amorphous InGaZnO$_4$, In atom (bonded to 6 O; 3.94 Å from the defect) at an O vacancy holding one H (charge -1; as H on metal; the missing O was bonded to 1 Ga and 3 Zn; nearest metals Zn at 1.8 Å, Zn at 1.9 Å, Zn at 2.0 Å, Ga at 3.0 Å and In at 3.3 Å); LAK on r2SCAN geometries (remark: such values missed their lab check, which had only other elements; a learned potential made the glass; it may ionize in a larger cell; metals trap two of the electrons, and in HSE06 such forms are almost never as stable as charge +1); nuclear quadrupole interaction constant C_Q(¹¹⁵In): 156 MHz